When an O vacancy with 2 N in place of 2 O beside it near the interface of amorphous La2O3 on amorphous SiO2 (0.5 Å into the amorphous La2O3 from interface 1) is calculated with r²SCAN (remark: one site in one model; involves a charge at which the stack's own anions bond to each other; the same calculation in HSE06 missed its lab check), the (+2/0) charge transition level above the a-La<sub>2</sub>O<sub>3</sub> VBM is 0.60 eV.
We ran HISS on O vacancy in the vicinity of the a-HfO<sub>2</sub>/a-La<sub>2</sub>O<sub>3</sub> interface (interface 2, depth 2.2 Å into a-HfO<sub>2</sub>, 4 hafnium neighbors) (remark: one site in one model; a metastable level in HSE06; the glass itself may hold the carrier; the defect moves or rebonds away from this site; not converged with the cell's size; a lower structure may be missing; the same calculation in HSE06 missed its lab check) and found that its (+2/+1) charge transition level above the a-La<sub>2</sub>O<sub>3</sub> VBM is 4.49 eV.